- K₂Mo₃As₃ (P6̄m2), Moᵢ⁰ center, 32-atom simulation cell: hybrid DFT (HSE06) DOS near EF (about ±0.4 eV) 0.278 states/eV per atom
- Pt4NiPd3Ge4 (I-42m): DFT (PBEsol) DOS near EF (about ±0.4 eV) 0.234 states/eV per atom
- CoNiB₂ (C2/m): rVV10 DOS near EF (about ±0.4 eV) 0.452 states/eV per atom
- FeB₄ (P6₃/mmc), Ga_B center (7-fold site), substitution level 1/32: DFT (r2SCAN) DOS near EF (about ±0.4 eV) 0.235 states/eV per atom, spin polarisation in the vicinity of the Fermi level -16.01 %
- Nb₅Ge (Cmmm), V_Nb⁰ center (site 2 of 3), 24-atom simulation cell: DFT (r2SCAN) DOS near EF (about ±0.4 eV) 0.876 states/eV per atom
- HfSb₂ (P4/nmm), V_Sb⁰ center (5-fold site), 24-atom simulation cell: TASK DOS near EF (about ±0.4 eV) 0.303 states/eV per atom
- Cs2OsCl5Br (I4mm): r2SCAN-L (remark: doubtful: the cell's symmetry or starting geometry may have kept it from a lower structure) DOS near EF (about ±0.4 eV) 0.406 states/eV per atom, spin polarisation in the vicinity of the Fermi level -98.21 %
- Ti₂CO (I4₁/amd), P_C center, substitution level 1/8: DFT (PBEsol) DOS near EF (about ±0.4 eV) 0.403 states/eV per atom
- V6MnIn (Pm-3), Zn substituting for Mn, 1 in 4: HISS DOS near EF (about ±0.4 eV) 0.614 states/eV per atom
- V₅P₃ (P6₃/mcm): hybrid DFT (HSE06) DOS near EF (about ±0.4 eV) 0.571 states/eV per atom
- RhPd₅Au₃ (Imm2): MS-PBEl DOS near EF (about ±0.4 eV) 1.423 states/eV per atom
- Sr₃Nb₂O₇ (I4/mmm): DFT (r2SCAN) DOS near EF (about ±0.4 eV) 0.231 states/eV per atom
- Ni₂InO₄ (I4₁/amd), H_O center, substitution level 1/16: hybrid DFT (HSE06) (remark: doubtful: the cells may be in different spin or electronic states, so their differences needn't come from the stated change) DOS near EF (about ±0.4 eV) 0.096 states/eV per atom
- C15 NbCr₂, vanadium atom occupying a Nb lattice site, substitution level 1/8: DFT (LDA) DOS near EF (about ±0.4 eV) 1.140 states/eV per atom
- Ti₃TaSn₂ (P3̄m1): DFT (r2SCAN) DOS near EF (about ±0.4 eV) 0.756 states/eV per atom
- Ta₃MoAs₄P₄ (Cm), Pb_Ta center (next to 5 As, 3 P and 3 Ta), substitution level 1/9: r2SCAN+SOC DOS near EF (about ±0.4 eV) 0.334 states/eV per atom